Computed values

Li2FeAuAs2 (space group P-4m2, no. 115)
functional: HSE
calculated Eg: 0.1 eV

Zr2IBr3 (space group Pmn21, no. 31)
functional: HSE
calculated Eg: 0.8 eV